Computed values

[DFT-r2SCAN] sodium calcium hafnium telluride (Na2CaHfTe4) (P2/m), (001) biaxial strain, ε_∥ = -2.4%, ε_⊥ = 0 (remark: without LO-TO splitting): highest optical phonon frequency at Γ = 222 cm-1
[DFT-PBEsol] zirconium tungsten nitride (ZrWN) (Imma) (remark: without LO-TO splitting): highest optical phonon frequency at Γ = 590 cm-1
[DFT-PBEsol] Ba2LaBiO6 (C2/m), -3% uniaxial strain along [010] (remark: without LO-TO splitting): highest optical phonon frequency at Γ = 642 cm-1
[DFT-r2SCAN] ordered Zr1.5Ti0.5BiAs (P3m1) (remark: without LO-TO splitting): highest optical phonon frequency at Γ = 268 cm-1